Ru_6 on clean rutile TiO2(110), lowest total energy among the structures sampled, no cluster-surface reaction | r2SCAN+rVV10 (remark: this method missed its lab check; the intact adatom is only metastable; depends on the slab's thickness) | binding energy per atom against isolated adatoms (positive if bound) 1.87 eV | energy to detach one atom as an isolated adatom 2.87 eV
clean Ta-terminated θ-TaN(0001) surface with an adsorbed Mg_2 cluster, lowest total energy among the structures sampled, no cluster-surface reaction | r2SCAN+rVV10 (remark: this method missed its lab check; the program warned about an electronic state; the slab's magnetism may be an artefact) | binding energy per atom against isolated adatoms (positive if bound) -0.12 eV | energy to detach one atom as an isolated adatom -0.23 eV | energy per atom relative to the bulk metal -0.71 eV | binding energy per atom against free atoms (positive if bound) 2.52 eV
a 2-atom Mn cluster on bare NiAl(110), lowest form found, unreacted with the surface | r2SCAN+rVV10 (remark: this method missed its lab check) | binding energy per atom against isolated adatoms (positive if bound) 0.02 eV | energy to detach one atom as an isolated adatom 0.03 eV | binding energy per atom against free atoms (positive if bound) 2.93 eV
a 2-atom Sn cluster on α-cristobalite SiO2(101) with 2.4 OSiMe3 and 2.4 OH per nm², lowest form found, unreacted with the surface | HSE06+D3(BJ)//r2SCAN+rVV10 (remark: the same calculation in r2SCAN+rVV10 missed its lab check; an atom lies within the surface; may include a change of the surface itself; includes the cost of raising sunken adatoms to the surface) | binding energy per atom against isolated adatoms (positive if bound) 0.85 eV | energy to detach one atom as an isolated adatom 1.71 eV
a 2-atom Pd cluster on TiN(111), with a full layer of O in the places of the next N, lowest form found, unreacted with the surface | PBEsol (remark: the same calculation in r2SCAN+rVV10 missed its lab check; an idealized termination) | binding energy per atom against isolated adatoms (positive if bound) 0.14 eV | energy to detach one atom as an isolated adatom 0.28 eV | energy per atom relative to the bulk metal 2.53 eV | binding energy per atom against free atoms (positive if bound) 1.91 eV
Fe_4 cluster on the clean MgO(100) surface, lowest total energy among the structures sampled, no cluster-surface reaction | PBEsol (remark: the same calculation in r2SCAN+rVV10 missed its lab check; a larger cell may hold a lower, longer shape) | binding energy per atom against isolated adatoms (positive if bound) 1.58 eV | energy to detach one atom as an isolated adatom 2.57 eV | energy per atom relative to the bulk metal 2.40 eV | binding energy per atom against free atoms (positive if bound) 3.25 eV | energy to split into adsorbed clusters of 2 and 2 atoms 2.74 eV
Co_2 on bare Ge(100)-p(2×2) with tilted (buckled) dimers, lowest-energy configuration found, surface reaction allowed | HSE06+D3(BJ)//r2SCAN+rVV10 (remark: the same calculation in r2SCAN+rVV10 missed its lab check; may include a change of the surface itself; an atom lies within the surface; it reacts with the surface, and a lower structure may well be missing) | binding energy per atom against isolated adatoms (positive if bound) -0.57 eV